Within HSE06, O interstitial in 2:1:2 (In:Ga:Zn) amorphous In-Ga-Zn oxide (peroxide site, bond lengths at q = 0: O(1)–Zn 2.00 Å, O(1)–In 2.14 Å, O(2)–Zn 1.93 Å, O(2)–In 2.27 Å) (remark: a learned potential made the glass; not checked against measurements, and a related check on crystals missed; a single hole may be bound too weakly; one site in one model) is found to have an effective correlation energy U of -0.88 eV.
O interstitial in 1:2:1 (In:Ga:Zn) amorphous In-Ga-Zn oxide (site where the defect of charge 0 relaxes into a peroxide species, one O with Ga and Zn neighbors at 1.97 and 2.06 Å, its partner with In neighbors at 2.15 and 2.16 Å) was studied in DD-PBE0 (remark: a learned potential made the glass; not checked against measurements, and a related check on crystals missed; a single hole may be bound too weakly; one site in one model), where its effective correlation energy U equals -1.45 eV.
interstitial H near the interface of amorphous HfO2 on amorphous Al2O3 (2.3 Å into the amorphous HfO2 from interface 2, bonded to 1 O at charge +1, bonded to 2 Hf at charge -1) was studied in r2SCAN (remark: one site in one model; the H stays a proton, with its electrons on the stack's own atoms; its depth differs with its charge; the same calculation in HSE06 missed its lab check), where its effective correlation energy U (charge 0) equals -2.51 eV.
Within HSE06 (relaxed in HSE06), substitutional N at the O site in a-InGaZnO with In:Ga:Zn = 2:2:1 (O site originally coordinated by three In (2.12, 2.19, 2.25 Å) and one Zn (2.13 Å)) (remark: a learned potential made the glass; not checked against measurements, and a related check on crystals missed; one site in one model) is found to have an effective correlation energy U of -0.63 eV.
Within HSE06, a Si vacancy near the pseudomorphic Si0.5Ge0.5/Si(001) interface (0.7 Å inside Si, measured from interface 1, 1 Ge + 3 Si bonded) (remark: one site in one model; a nearby site is lower; a lower state of another sort isn't counted; this method missed its lab check) is found to have an effective correlation energy U (charge +1) of 0.10 eV.
interstitial O in amorphous In-Ga-Zn oxide (In:Ga:Zn = 4:2:3) (at a site where it rests at charge 0 as a peroxide ion, with O bonded to Ga at 1.92 Å, Zn at 2.08 Å, and O bonded to Zn at 1.94 Å, Zn at 1.99 Å) was studied in DD-PBE0 (remark: a learned potential made the glass; not checked against measurements, and a related check on crystals missed; a single hole may be bound too weakly; one site in one model), where its effective correlation energy U equals -0.79 eV.
substitutional N at the O site in a-InGaZnO with In:Ga:Zn = 1:1:2 (where the removed O had bonds to Ga (1.92 Å), Zn (1.94 and 2.03 Å) and In (2.20 Å)) was studied in r2SCAN (remark: a learned potential made the glass; not checked against measurements, and a related check on crystals missed; a single hole may be bound too weakly; one site in one model), where its effective correlation energy U equals 0.27 eV.
the H interstitial near the SiO2/4H-SiC(1-100) interface (within amorphous SiO2, 0.9 Å off interface 1, attached to 1 O in charge state q = +1, to 1 O in charge state q = -1) was studied in HSE06 (remark: one site in one model; the H stays a proton, with its electrons on the stack's own atoms; this method missed its lab check), where its effective correlation energy U (charge 0) equals -0.05 eV.
Within HISS, N occupying the oxygen site in a-InGaZnO4 cooled from the melt at 3 K/ps (nearest neighbors of the original O atom: Ga (1.85 Å), Zn (1.96 Å), In (2.16 Å), In (2.38 Å)) (remark: a learned potential made the glass; not checked against measurements, and a related check on crystals missed; a single hole may be bound too weakly; one site in one model) is found to have an effective correlation energy U of -1.11 eV.
oxygen vacancy near the GeO2/Ge(001) interface (site in the amorphous GeO2 film, 3.5 Å off interface 2, CN = 2 (Ge)) was studied in r2SCAN (remark: one site in one model; the same calculation in HSE06 missed its lab check), where its effective correlation energy U (charge +1) equals -0.40 eV, its effective correlation energy U (charge 0) equals 1.65 eV and its effective correlation energy U (charge -1) equals 0.26 eV.
a molecule of O2 occupying an interstice in an amorphous oxide of In and Ga in the atomic ratio 1:1 (site bordering a void, geometry at charge 0: spin-triplet O2, both O atoms without metal bonds) was studied in DD-PBE0 (remark: a learned potential made the glass; not checked against measurements, and a related check on crystals missed; one site in one model; includes a lasting rearrangement of the glass), where its effective correlation energy U equals -0.73 eV.
Within TASK, missing O atom near the interface of amorphous Al2O3 with amorphous In3GaZn2O8 (d = 5.4 Å from interface 1 into a-In3GaZn2O8, first shell 3 In / 1 Zn) (remark: one site in one model; a nearby site is lower; a lower state of another sort isn't counted; not converged with the cell's size; a charge may be bound only by the small cell; a lower structure may be missing; the same calculation in HSE06 missed its lab check) is found to have an effective correlation energy U (charge +1) of -0.43 eV.
interstitial O near the interfaces of HfO2 over SiO2 on Si(001) (in amorphous SiO2, 1.1 Å from interface 1 (SiO2 on the top Si(001) surface), bonded to 2 Si for q = 0 and 2 Si for q = -2) was studied in TASK (remark: one site in one model; the defect moves or rebonds away from this site; not converged with the cell's size; its depth differs with its charge; the same calculation in HSE06 missed its lab check), where its effective correlation energy U (charge -1) equals -9.10 eV.
missing O atom near the interface of amorphous HfO2 with amorphous InGa3Zn2O8 (site in the amorphous HfO2 film, 3.0 Å off interface 2, CN = 3 (Hf)) was studied in HISS (remark: one site in one model; not converged with the cell's size; a lower structure may be missing; the same calculation in HSE06 missed its lab check), where its effective correlation energy U (charge +1) equals -0.33 eV.
interstitial H near the interface of Si3N4 with GaN of either polarity (in amorphous Si3N4, 0.9 Å from interface 2 with N-face GaN(000-1), bonded to 1 N in charge state +1 and to 1 Si in charge state -1) was studied in HISS (remark: one site in one model; the same calculation in HSE06 missed its lab check), where its effective correlation energy U (charge 0) equals -3.52 eV.
N_O in amorphous In-Zn oxide (In:Zn = 1:2) (on a host O site, original nearest neighbours Zn (1.96 Å), Zn (2.03 Å), In (2.06 Å) and In (2.46 Å)) was studied in HISS (remark: a learned potential made the glass; not checked against measurements, and a related check on crystals missed; a single hole may be bound too weakly; one site in one model), where its effective correlation energy U equals -0.05 eV.
Within r2SCAN, interstitial H near the interface of amorphous SiO2 on amorphous InGaZnO4 (model 2) (0.9 Å into the amorphous SiO2 from interface 2, bonded to 1 O at charge +1, bonded to 1 Zn at charge -1) (remark: one site in one model; its depth differs with its charge; the same calculation in HSE06 missed its lab check) is found to have an effective correlation energy U (charge 0) of -3.28 eV.
Within TASK, a Ga vacancy near the interface of Al2O3 on GaN(0001) (0.8 Å into the GaN from interface 1 (Ga-face (0001) GaN against Al2O3), site bonded to 3 N + 1 O) (remark: one site in one model; the defect moves or rebonds away from this site; includes a wider rearrangement of the stack; not converged with the cell's size; the same calculation in HSE06 missed its lab check) is found to have an effective correlation energy U (charge +3) of 1.54 eV and an effective correlation energy U (charge +2) of 0.25 eV.
Within DD-PBE0, an interstitial O2 in amorphous InGaZnO_x (In:Ga:Zn = 1:4:1) (site bordering a void, geometry at charge 0: spin-triplet O2, both O atoms without metal bonds) (remark: a learned potential made the glass; not checked against measurements, and a related check on crystals missed; one site in one model) is found to have an effective correlation energy U of 0.49 eV.
Within HISS, interstitial O in amorphous In-Ga oxide (In:Ga = 3:1) (at a site where it rests at charge 0 as a peroxide ion, with O bonded to Ga at 2.04 Å, In at 2.14 Å, and O bonded to In at 2.16 Å, In at 2.32 Å, In at 2.40 Å) (remark: a learned potential made the glass; not checked against measurements, and a related check on crystals missed; a single hole may be bound too weakly; one site in one model) is found to have an effective correlation energy U of -1.13 eV.
substitutional N at the O site in a-InGaZnO with In:Ga:Zn = 3:1:1 (nearest neighbors of the original O atom: Ga (1.86 Å), Zn (2.06 Å), In (2.34 Å), In (2.48 Å)) was studied in r2SCAN (remark: a learned potential made the glass; not checked against measurements, and a related check on crystals missed; a single hole may be bound too weakly; one site in one model), where its effective correlation energy U equals -0.19 eV.
N on O's site in amorphous In-Zn oxide (In:Zn = 2:1) (at an O site originally bonded to In at 2.13 Å, In at 2.17 Å, In at 2.18 Å, In at 2.24 Å) was studied in HSE06 (relaxed in HSE06) (remark: a learned potential made the glass; not checked against measurements, and a related check on crystals missed; one site in one model; the glass itself moved as HSE06 relaxed it), where its effective correlation energy U equals -0.54 eV.
Within r2SCAN, N on O's site in amorphous In-Zn oxide (In:Zn = 1:5) (at an O site originally bonded to Zn at 2.08 Å, Zn at 2.08 Å, In at 2.20 Å, In at 2.31 Å) (remark: a learned potential made the glass; not checked against measurements, and a related check on crystals missed; a single hole may be bound too weakly; one site in one model) is found to have an effective correlation energy U of 0.15 eV.
Within r2SCAN, oxygen vacancy (V_O) in the vicinity of the SiO2/GaN(1-100) interface (d = 0.7 Å from interface 2 into a-SiO2, first shell 1 Ga / 1 Si) (remark: one site in one model; not converged with the cell's size; the same calculation in HSE06 missed its lab check) is found to have an effective correlation energy U (charge +1) of -0.62 eV.